Computed values

KLiRu2O8 (C2/m, no. 12); r2SCAN; mean Bader charge (K): 0.90 e; mean Bader charge (Li): 0.92 e; mean Bader charge (Ru): 2.28 e; mean Bader charge (O): -0.80 e
NaLa3SiS7 (P63); r2SCAN; hole mass (in the ab plane): 2.5 m_e; hole mass (along c): 0.84 m_e
Ba4GaGe3 (Pmm2, no. 25); r2SCAN; plasma frequency: 1.85 eV; rms Fermi velocity: 3.68 ×10⁵ m/s; resistivity times mean free path: 61.1 ×10⁻¹⁶ Ω m²; lowest plasma frequency: 0.49 eV; highest plasma frequency: 2.54 eV; resistivity times mean free path along best axis: 36.5 ×10⁻¹⁶ Ω m²
MgZn (Cmcm); r2SCAN; colour CIELAB (L*): 91; colour CIELAB (a*): -1; colour CIELAB (b*): -3; colour CIELAB (C*): 3
YSn2Bi (P4/mmm, no. 123); r2SCAN+rVV10; reflectance (450 nm): 69 %; reflectance (550 nm): 70 %; reflectance (633 nm): 70 %; reflectance (650 nm): 70 %
C7H13NO2 (P-1, no. 2); r2SCAN+rVV10; bulk over shear modulus: 1.52; longitudinal sound speed: 4.33 km/s; transverse sound speed: 2.56 km/s; mean sound speed: 2.84 km/s; Debye temperature: 433 K; minimum lattice thermal conductivity: 1.4 W/(m K)
La8Al (I4/mmm); r2SCAN; shear modulus: 12.7 GPa; Young's modulus: 33.1 GPa; Poisson ratio: 0.30; density: 6.16 g/cm³; hydrostatic bulk modulus: 27.5 GPa; universal anisotropy index: 2.0
Mg2Cu3Si (P63/mmc); r2SCAN; resistivity times mean free path along worst axis: 20.6 ×10⁻¹⁶ Ω m²
NaAg5F8 (C2, no. 5); HSE06; calculated least direct gap: 1.69 eV
Na2CaPaS4 (P2/m, no. 10); r2SCAN shifted to the HSE06 gap; refractive index at 589 nm (at 36° from c): 2.12; refractive index at 589 nm (along b): 2.24; refractive index at 589 nm (at 17° from a): 2.31
TaW2B4 (Immm, no. 71); r2SCAN; calculated band gap with spin-orbit coupling: 0.00 eV
Gd2YIrAu2In3 (Amm2, no. 38); r2SCAN; states at the Fermi level: 0.57 per eV per atom
Ag2BiSbTe4 (P2/m, no. 10); r2SCAN+rVV10; resistivity times mean free path along worst axis: 96.9 ×10⁻¹⁶ Ω m²
Sr2CaPt2 (P4/mbm, no. 127); r2SCAN; interband ε2 (0.5 eV): 43; interband ε2 (0.75 eV): 35; interband ε2 (1 eV): 23; interband ε2 (1.25 eV): 18; interband ε2 (1.5 eV): 25; interband ε2 (2 eV): 13
Cs3Ag2Cl2F5 (I4/mmm, no. 139); r2SCAN; largest spin moment within a sphere: 0.39 μB
YFeRuGe2 (I-4m2); r2SCAN; electrons per atom (filled shells, Ge 4s): 1.3; band centre from the Fermi level (filled shells, Ge 4s): -9.64 eV; electrons per atom (filled shells, Ge 4p): 3.0; band centre from the Fermi level (filled shells, Ge 4p): -3.73 eV
La8P3Se4F (R-3m, no. 166); r2SCAN+rVV10; width of hyperbolic range: 0.00 eV; mean interband ε2 from 800 to 2500 nm: 14
SrZrO3 (R-3, no. 148); r2SCAN; mean Bader basin volume (Sr): 17.0 Å³; mean Bader basin volume (Zr): 10.5 Å³; mean Bader basin volume (O): 15.8 Å³
CuMn3(PO4)4 (Pm); r2SCAN+U; elastic constant (C44): 50.5 GPa; elastic constant (C55): 54.6 GPa; elastic constant (C66): 34.1 GPa; elastic constant (C15): 0.7 GPa; elastic constant (C25): 0.1 GPa; elastic constant (C35): 2.0 GPa
La4SbAs2Se (P2/m, no. 10); r2SCAN+rVV10; shear modulus: 40.3 GPa; Young's modulus: 101 GPa; Poisson ratio: 0.25; density: 6.18 g/cm³; hydrostatic bulk modulus: 68.6 GPa; universal anisotropy index: 1.2
Pd3InSb2 (Cmcm, no. 63); r2SCAN; nearest neighbours (Pd–Sb): 2.71 Å; nearest neighbours (Pd–In): 2.77 Å
Ba2RhIn2 (C2/m); r2SCAN; resistivity times mean free path along worst axis: 47.3 ×10⁻¹⁶ Ω m²
LiAcBe2H8 (P-3); r2SCAN; formation energy: -0.38 eV per atom
MgTaIrZn (F-43m, no. 216); r2SCAN; mean Bader charge (Mg): 1.61 e; mean Bader charge (Ta): 1.14 e; mean Bader charge (Ir): -2.42 e; mean Bader charge (Zn): -0.33 e
MnSiO3 (C2/c, no. 15); r2SCAN+U; electron density of states mass: 0.47 m_e; effective density of conduction states at 300 K: 8e+18 per cm³; distance to the next conduction band of its spin: 1.22 eV; hole mass: 20 m_e; hole density of states mass: 14 m_e; effective density of valence states at 300 K: 1.3e+21 per cm³
Mn4PdS8 (C2/m); r2SCAN; shear modulus: 26.4 GPa; Young's modulus: 68.3 GPa; Poisson ratio: 0.29; density: 4.17 g/cm³; hydrostatic bulk modulus: 53.4 GPa; universal anisotropy index: 1.3
Rh2ZnSi (Fm-3m, no. 225); r2SCAN; permittivity at 633 nm (ε1): 3.9; permittivity at 633 nm (ε2): 14
(N2H6)(AsF3)F2 (Ama2, no. 40); r2SCAN+rVV10; electrons per atom (filled shells, H 1s): 0.4; band centre from the valence band top (filled shells, H 1s): -6.16 eV; electrons per atom (filled shells, F 2p): 5.6; band centre from the valence band top (filled shells, F 2p): -2.47 eV
antiperovskite Co4N; r2SCAN + SOC; spin magnetisation: 1.56 T
melilite-type Ba2CoSi2O7; r2SCAN+U; largest spin moment within a sphere: 2.54 μB; mean spin splitting in the top 1 eV of filled states: 0.000 eV; mean spin splitting in the bottom 1 eV of empty states: 0.00 eV; best other order less best altermagnet: 0.2 meV per magnetic atom
Sc2ZrS3 (P63/mmc); r2SCAN; nearest neighbours (Sc–S): 2.54 Å; nearest neighbours (Zr–S): 2.65 Å
Y4PdO7 (P-1, no. 2); r2SCAN; electron mass (at 2° from c): 0.66 m_e; electron mass (at 23° from [1−10]): 1.9 m_e; electron mass (at 23° from the normal to the ac plane): 13 m_e